InGaZnO4 in the R3m structure with 11.1% Si occupancy of the Ga positions (dopant density 1.4×10²¹ cm⁻³), crystalline, Ga and Zn in distinct layers, ordered neutral dopants, lattice constants fixed at pristine r2SCAN values, SOC neglected
functional: LAK on r²SCAN geometries
remark: the same calculation in HSE06 missed its lab check
calculated Δ(E_C − E_V) on doping for the host-like band edges: 0.015 eV

crystalline germanium (Fd-3m) with 2.0×10²⁰ cm⁻³ of aluminum impurities occupying 0.463% of the lattice sites, neutral dopants arranged periodically, fixed undoped r2SCAN cell, without spin-orbit interaction, E_c evaluated at L
functional: TASK on r²SCAN geometries
remark: the same calculation in HSE06 missed its lab check; the band edge that is followed isn't the host's outermost in this method
calculated Δ(E_C − E_V) on doping for the host-like band edges: -0.005 eV

monoclinic β-Ga2O3 (C2/m) with 2.78% of the O atoms replaced by Se (1.6×10²¹ cm⁻³), periodic array of neutral dopants, site beside 3 Ga (1 of them tetrahedral), at the undoped r2SCAN lattice, no spin-orbit coupling
functional: LAK on r²SCAN geometries
remark: the same calculation in HSE06 missed its lab check; other states lie between the host-like edges
calculated Δ(E_C − E_V) on doping for the host-like band edges: 0.279 eV

bulk InAs (F-43m) in which 3.7% of the indium sites are occupied by magnesium (impurity density 6.6×10²⁰ cm⁻³), ordered doping with neutral centers, lattice parameters constrained to undoped r2SCAN+rVV10 values, excluding spin-orbit coupling
functional: DFT-r2SCAN
remark: the same calculation in HSE06 missed its lab check
calculated Δ(E_C − E_V) on doping for the host-like band edges: 0.076 eV

bulk GaAs (F-43m) in which 3.12% of the arsenic sites are occupied by germanium (impurity density 6.9×10²⁰ cm⁻³), periodic dopants in the neutral charge state, lattice vectors of the r2SCAN-relaxed undoped host, spin-orbit effects omitted
functional: DFT-r2SCAN
remark: the same calculation in HSE06 missed its lab check
calculated Δ(E_C − E_V) on doping for the host-like band edges: -0.045 eV

c-Si (Fd-3m) containing 1.5×10²¹ B atoms per cm³ on lattice sites (3.12 at.%), periodic dopants in the neutral charge state, lattice vectors of the r2SCAN-relaxed undoped host, spin-orbit effects omitted
functional: TASK on r²SCAN geometries
remark: the same calculation in HSE06 missed its lab check
calculated Δ(E_C − E_V) on doping for the host-like band edges: -0.023 eV